bare WC(0001), ending in W, reaction MoCl5 → MoCl4* + Cl* at a full inhibitor layer of aniline (bound by aniline → C6H6N* + ½ H2; 3.4 per nm²), less one molecule per cell,, 0.88 nm² cell, gas at 10 Pa / transition-state theory on optB88-vdW//r2SCAN+rVV10 (remark: not checked against measurements; from a constrained structure, not a true saddle; the product can fall back, so it assumes a further step that takes 1 s; the true top may be higher; with estimated vibrations) / lg(r_net / s⁻¹) per site, competing pathways excluded, T = 250 °C -2.6 / lg(r_net / s⁻¹) per site, competing pathways excluded, T = 400 °C -2.0 / lg(r_net / s⁻¹) per site, competing pathways excluded, T = 550 °C -1.6
Hf₀.₅Zr₀.₅O₂, tetragonal, S.G. P42/nmc, cation sites 9.38% Al and 9.38% P, stress-free, one quasi-random Hf13Zr13Al3P3O64 cell / DFT (PBEsol) (remark: not checked against measurements; the tetragonal cell is distorted, and is tetragonal only on average) / average high-frequency dielectric constant ε∞ 4.96
amorphous mixed oxide of indium, gallium and zinc in the atomic proportions 5:1:3, O atom (bonded to 3 In; 2.89 Å from the defect) at an O vacancy holding two H (charge +2; as one H on metal and a hydroxyl; the missing O was bonded to 3 In and 1 Zn; nearest metals In at 2.1 Å, In at 2.1 Å, In at 2.6 Å, Zn at 2.7 Å and In at 3.6 Å) / LAK on r2SCAN geometries (remark: such values missed their lab check; a learned potential made the glass; includes a lasting rearrangement of the glass) / ¹⁷O QCC (C_Q) 4.19 MHz
amorphous SiO₂ surface with an OH density of 4.1 nm⁻², NH3 adsorbed on a full inhibitor layer of bis(dimethylamino)dimethylsilane (bound by SiMe2(NMe2)2 + H* → SiC4H12N* + C2H7N; 2.1 per nm²), 1.45 nm² cell / HSE06-D3(BJ)//r2SCAN+rVV10 (remark: r2SCAN+rVV10 missed its lab check on layers' densities and losses; one patch of a glass that a learned potential made; the slab has a lower form) / energy change on adsorption of the intact molecule (negative if bound) -0.32 eV
α-Al₂O₃ (surface orientation (0001), no adsorbates), ordered monolayer of the carboxylic acid C12H24O2 (R-COOH → RCOO* + H*, R = undecyl, H* on a surface anion), 3.41 molecules per nm², 2 per cell / BEEF-vdW on rev-vdW-DF2 geometries (remark: not checked against measurements) / energy of reaction per attached molecule starting from the unfunctionalised substrate and the gas (negative if downhill) -2.86 eV
Ru interstitial in a-MoN, relaxed from the largest voids, mean over sites / PBEsol on r2SCAN geometries (remark: not checked against measurements; a learned potential made the glass) / E_sol vs. bulk Ru 0.69 eV
ZrBr + Cl channel of gas-phase ZrClBr dissociation / r2SCAN-D4//ωB97X-D3(BJ) (remark: not checked against measurements; a ground state's spin is unsure) / 0 K bond dissociation energy 5.28 eV
diamond cubic Si [Fd-3m], Cr on Si's site, charge 0, spin 1, about Td symmetry / PBEsol on HSE06 geometries (remark: may be spin-contaminated) / summed spin population Σρ(Cr) 2.68 electrons / summed spin population Σρ(Si) -0.68 electrons
bare Co(0001) surface versus a methylated amorphous SiO₂ surface used to model SiOCH, with 2.8 Si-CH₃ and 1.4 OH per nm², initial uptake of bis(ethylcyclopentadienyl)ruthenium after the inhibitor butanal (100 Pa; a full layer wherever it stays), precursor at 10 Pa / transition-state theory on optB88-vdW//r2SCAN+rVV10 (no better than guessing on published processes) (remark: r2SCAN+rVV10 missed its lab check on sticking probabilities; first steps on ideal surfaces, not a film's selectivity; one patch of a glass that a learned potential made; the limits are for a further step that takes 1 s or no time; the slab may have a lower form; this approach missed its lab check on selectivity; uptake on Co(0001) is rough; uptake on SiOCH may be too high) / lower bound on log10 of the ratio of uptake rates, Co(0001) to SiOCH, at 150 °C -33.5 / maximum log10 ratio of uptake rates, Co(0001) over SiOCH, at 150 °C (upper bound) -29.8
Pbcn HfO₂ (111) slab in vacuum (5 cation layers), indexed on a 4.9 × 5.7 × 5.2 Å cell, at +1.5% biaxial strain, bare / r2SCAN+rVV10 (remark: not checked against measurements; the k-mesh can miss a band edge) / depth of the bulk conduction band minimum below the mean vacuum level of the two faces 2.52 eV
Ir [Fm-3m], F trapped at a vacancy, F next to 9 Ir / RPBE on rescaled r2SCAN geometries (remark: not checked against measurements) / binding energy of interstitial fluorine to the vacancy excluding ZPE (positive for attraction) 3.95 eV / trapping energy of interstitial fluorine at the vacancy (positive if trapping is favourable, including r2SCAN zero-point energy) 4.00 eV
c-diindium trioxide, complex formed by substitutional F on the O site and substitutional C on the O site, in its lowest form at each charge / HSE06 hybrid DFT (remark: the pair may not be bound; not checked against measurements) / lowest principal elastic dipole moment at charge +3 and EF = Ev (positive sign: defect expands the lattice) 10.2 eV / elastic dipole tensor, middle principal component, q = +3, EF at VBM, positive if the defect expands the lattice 19.3 eV / P1 in the +3 charge state for EF = Ev (elastic dipole principal values ordered P1 ≥ P2 ≥ P3, positive for dilatation of the crystal) 22.6 eV
CH₃C(CH₃)NH_ads on tungsten (110) / RPBE//rev-vdW-DF2 (remark: the same calculation in rev-vdW-DF2 missed its lab check on binding energies) / ΔG of adsorption at 200 °C and a pressure of 10 Pa, harmonic adsorbate model 0.37 eV / ΔG of adsorption at 300 °C and a pressure of 10 Pa, harmonic adsorbate model 0.66 eV / ΔG of adsorption at 400 °C and a pressure of 10 Pa, harmonic adsorbate model 0.95 eV
clean GaN(0001) surface with gallium adatoms in a (2×2) arrangement, neutral Ge atom on Ga's site, 1.05 nm² cell / HSE06-D3(BJ)//r2SCAN+rVV10 (remark: r2SCAN+rVV10 missed its lab check; the polar slab has an unscreened field) / segregation energy from the fifth atomic layer to an adatom's place (negative if favourable) -2.14 eV / segregation energy from the fifth atomic layer to the top atomic layer (a site that bears an adatom) (negative if favourable) -1.40 eV / segregation energy from the fifth atomic layer to the top atomic layer (a threefold site) (negative if favourable) -0.92 eV / segregation energy from the fifth to the third atomic layer (negative if favorable) -0.51 eV
T-phase (P42/nmc) Hf₀.₅Zr₀.₅O₂ (001) film with 6 layers of metal ions and vacuum on both sides, indexed on a 3.6 × 3.6 × 5.2 Å cell, Hf and Zr in alternate planes, with 1 HF taken up on each face per 26 Å² cell / r2SCAN on r2SCAN+rVV10 geometries (remark: not checked against measurements; the film left that phase as it relaxed, and what it became depends on the search) / surface excess energy per unit area relative to the parent crystal and gaseous HF at 0 K, averaged over both sides -0.135 J m⁻² / formation energy relative to monoclinic P21/c bulk and gas-phase HF at 0 K 77.7 meV per cation / average adsorption energy E_ads per HF molecule, referenced to the clean slab (negative if favourable) -2.499 eV
missing O atom with 2 H atoms added, near the boundary of amorphous HfO₂ on amorphous InGaZn₄O₇, 1.0 Å into the amorphous HfO2 from interface 1 / HISS (remark: one site in one model; the defect moves or rebonds away from this site; a lower structure may be missing; a nearby site is lower; a lower state of another sort isn't counted; not checked against measurements) / total binding energy with respect to 2 isolated H atoms (positive = stable), with the charge state held at +2 3.67 eV
perovskite modification of BaTiO₃, (111) film at -2% biaxial strain, space group R3m, pseudocubic axes a ≤ b ≤ c, single domain at 0 K and fixed strain / r2SCAN+rVV10 with PBEsol's Born charges and ε∞ (remark: this method missed its lab check; functionals disagree over twofold along one direction; the cell is polar, so this may be a frozen ferroelectric's response) / ⟨εs⟩ 62.7 / static k value in the film thickness direction 44.5 / static dielectric tensor component εaa 62.4 / static permittivity εb 62.4 / c-axis static dielectric constant 63.3
Mg and Ti co-doped wurtzite AlN (4.17% and 4.17% of cation sites, respectively), stress-free, one quasi-random Al44Mg2Ti2N48 cell / r2SCAN+rVV10 / ε⊥^S (static, E ⊥ c) 8.10 / static dielectric constant along c at fixed strain 9.79
[Ni(HO₂)(H₂O)₅]⁺ cation in water, octahedral, triplet, ligand bound by 1 O, protonated at O; ligand, in any protonation state: peroxide / ωB97M-V/SMD//B3LYP-D4 with no outer waters / HOMO eigenvalue -9.081 eV / LUMO energy (may be a diffuse state) 0.497 eV / solvation energy from a continuum solvent model -377.0 kJ/mol / total dipole moment (COM origin) 10.33 D
formation of Mo(HCOO)(OH)Cl₂ from MoO₂Cl₂ and HCHO via gas-phase addition / CCSD(T)//ωB97X-D3(BJ) (remark: not checked against measurements) / ΔHr(T = 298 K) -6.5 kJ/mol
elementary step MoO₂Cl* + * → MoO₂* + Cl* on Mo(110) / r2SCAN+rVV10//rev-vdW-DF2 (remark: this method puts whole depositions too far uphill) / ΔE_rxn (species adsorbed separately) -0.49 eV
atomic Cl adsorbed on clean Ge(100)-p(2×2) with buckled dimers, coverage 0.78 per nm² / r2SCAN+rVV10 / deformation energy of the surface 0.59 eV / E_int between the deformed adsorbate and surface -4.01 eV / dispersion component of the adsorption energy from the nonlocal correlation functional -0.10 eV / zero-point energy change upon adsorption (ΔZPE) 0.03 eV / maximum adsorbate vibrational wavenumber (harmonic approximation) 372 1/cm
La₄Al₅Br₂ [Cmmm], r2SCAN structure, axes c < a < b / LAK + Boltzmann transport with a constant mean free path (remark: the same calculation in r2SCAN missed its lab check; so anisotropic that a polycrystal's value can lie far from the mean) / apparent carrier concentration from the magnitude of the mean Hall coefficient at 295 K 0.587 ×10²² cm⁻³ / Hall mobility at 295 K divided by the mean free path in nm 2.04 cm2/V·s
gas-phase reaction In(NEtMe)3 + H2S → In(NEtMe)2(SH) + HNEtMe / r2SCAN-D4//ωB97M-V (remark: not checked against measurements; the reactants first form a complex; the barrier from the reactants' complex may be much higher) / enthalpy of activation at 298 K (one step, relative to separated reactants) -46.5 kJ/mol
free-standing ZrO₂ slab (parent phase: antipolar orthorhombic Pbca, orientation: (010), cation layers: 2), indexed on a 10.1 × 5.3 × 5.1 Å cell, bare / r2SCAN+rVV10 (remark: not checked against measurements; the film left that phase as it relaxed, and what it became depends on the search) / slab energy in excess of the bulk crystal divided by the total area of both surfaces 1.527 J m⁻² / energy measured from that of the bulk P21/c monoclinic structure 1240.9 meV per cation / absolute value of the vacuum-level discontinuity across the film 0.00 eV
β-ZrF4(-111), reaction Zr* + F* + C2H6(g) → Zr(C2H5)* + HF(g) at a top Zr atom (originally bonded to 6 F), 1.80 nm² cell / r2SCAN+rVV10 (remark: not checked against measurements) / reaction energy for uptake of the ligand 2.36 eV
Ru(0001) (clean surface), NH3 adsorbed, 1.01 nm² cell / r2SCAN+rVV10 / closest N···Ru contact, N of the molecule to Ru of the surface 2.20 Å / net molecular charge in the adsorbed state (Bader partitioning) 0.13 e
N(Si)2 dangling-bond defect near the Si(001)/Si₂N₂O interface, 4.6 Å into the amorphous Si2N2O from interface 1, total charge 0, reaction: N-H → bare N + H on a nearby anion / RPBE + transition-state theory with a kT/h prefactor (remark: one path at one site in one model; not checked against measurements) / log10 kf (kf in s⁻¹, ZPE-corrected) at 125 °C -18.0 / log10 kf (kf in s⁻¹, ZPE-corrected) at 400 °C -5.1 / base-10 logarithm of the reverse rate constant (s⁻¹) including zero-point energy at 125 °C 6.5 / base-10 logarithm of the reverse rate constant (s⁻¹) including zero-point energy at 400 °C 9.3
a-Si:H with 10 at.% H (H₁₂Si₁₀₈ model), reaction Si-Si + HF → Si-F + H-Si of one molecule with one Si-Si bond, at one 2.45 Å bond picked for a low transition state, with the attacked Si bonded to 4 Si, and the leaving Si to 4 Si at angles of 102°, 114° and 118° to the bond / rev-vdW-DF2 on r2SCAN+rVV10 geometries (remark: barely checked against measurements; a learned potential made the glass; other bonds change too; some cells of the glass have a lower form; probably about 0.2 eV too low, to judge by coupled cluster on molecules; the highest of 4 saddles; a higher saddle may lie on the way) / reaction barrier measured from the free molecule and the empty glass 0.51 eV
germanium-doped R3m InGaZnO₄ with a dopant concentration of 1.4×10²¹ cm⁻³ (11.1% of the indium sites), crystal with Ga and Zn in separate layers, periodic array of neutral dopants, at the undoped r2SCAN lattice, no spin-orbit coupling / TASK on r2SCAN geometries (remark: not checked against measurements) / EF − EC (undoped host with the same number of electrons in jellium) 1.262 eV
free-standing slab model of the anatase (I41/amd) TiO₂ (001) surface containing 6 cation layers, 2×2 cell, with 6 HF taken up on each face per 57 Å² cell / r2SCAN+rVV10 (remark: not checked against measurements) / mean cation q_Bader (cation layer 1 from the surface, two-face average) 2.42 e / mean cation q_Bader (cation layer 2 from the surface, two-face average) 2.36 e / mean cation q_Bader (cation layer 3 from the surface, two-face average) 2.36 e
amorphous form of InGaZnO₄, O atom (bonded to 1 In and 3 Zn; 3.10 Å from the defect) at interstitial H (charge -1; as H on metal; nearest metals Zn at 1.6 Å, Zn at 1.8 Å, In at 2.7 Å, In at 2.7 Å and Zn at 3.2 Å) / LAK on r2SCAN geometries (remark: such values missed their lab check; a learned potential made the glass; usually not the lowest form at this charge; includes a lasting rearrangement of the glass) / ¹⁷O QCC (C_Q) 1.15 MHz